Compound	Symmetry	Method	Mass per unit volume [g/cm3]	Signed distance to the hull of all other phases (positive above) [meV atom⁻¹]	Cohesive energy (E_coh) [eV atom⁻¹]
Pb2Si5O12	I-4	DFT (r2SCAN)	4.07	97	5.90